First-principles data

Calculations on Gd at the Bi position in rhombohedral Bi2Te3 with r2SCAN+rVV10 yield a net atomic charge of Gd from Bader analysis, defect charge state 0 of 1.75 e.